When MgEuF4 in Cmcm is calculated with r2SCAN, the splitting between the top valence band and the next same-spin band is 0.00 eV.